Calculated properties

Na2SrBr4 (space group No. 12) was studied in PBEsol, where its shear modulus (Hill average) equals 5.59 GPa, its Young's modulus (Hill average) equals 14.88 GPa, its highest zone-centre vibration of the computed cell equals 173.3 cm⁻¹, its Poisson's ratio (Hill average) equals 0.331, its longitudinal speed of sound in a polycrystal equals 2.560 km/s and its transverse speed of sound in a polycrystal equals 1.288 km/s.
ZnMoN2 (space group No. 194) (under biaxial strain of +0.75% in the (10-10) plane) was studied in LAK, where its theoretical band gap equals 0.48 eV.
C (space group Fd-3m) (+2.4% biaxial strain in the (110) plane) was studied in r2SCAN (remark: without LO-TO splitting), where its top optical phonon equals 1305 cm⁻¹. In experiments on unstrained C (diamond, Fd-3m), the highest zone-centre phonon is 1332 cm⁻¹ (single crystal, T2g, Raman).
Within N12, InCu2Ga3O6 (space group C2/m) is found to have a density of states within about 0.4 eV of the Fermi level of 0.089 states/eV per atom.
SnWS4 (space group P-6m2) was studied in vdW-DF-cx, where its density of states within about 0.2 eV of the Fermi level equals 0.110 states/eV per atom.
chalcopyrite AgInS2 (space group I-42d) was studied in AM05, where its theoretical band gap equals 0.39 eV. As measured, it has a band gap of 1.87 eV (chalcopyrite, 300 K).
Within r2SCAN, Ta2WMoAs4 (space group No. 38) (keeping the Ta2WMoP4 lattice) is found to have a density of states within about 0.2 eV of the Fermi level of 0.353 states/eV per atom.
Within r2SCAN, Zn2Hg2STe3 (space group No. 160) is found to have an energy of formation of -0.39 eV per atom.
BiFeO3 (space group Pm) was studied in AM05 (remark: not the ground state), where its density of states within about 0.2 eV of the Fermi level equals 0.250 states/eV per atom, its spin polarisation near the Fermi level equals -30.72 % and its largest spin moment on one atom equals 3.837 μB. When BiFeO3 (R3c) is measured, the ordered moment is 3.8 μB (for Fe, approximate).
Within r2SCAN, C3Ge2Si (space group P3m1) is found to have a density of 5.093 g/cm³, a mean distance to the nearest neighbour of 1.926 Å, a lattice constant a of 3.180 Å, a lattice constant c of 7.794 Å and a mean distance from the C site to its 4 nearest neighbours of 1.948 Å.
Mg3CdZn2Se6 (space group P3m1) was studied in PBEsol, where its mean electron mass equals 0.13 electron masses.
LiBaN (space group No. 131) was studied in PET-MAD-S 1.6 (machine-learned potential), where its elastic constant C44 equals 12.85 GPa, its Poisson's ratio (Hill average) equals 0.341, its longitudinal speed of sound in a polycrystal equals 4.134 km/s, its transverse speed of sound in a polycrystal equals 2.033 km/s and its elastic Debye temperature equals 248.4 K.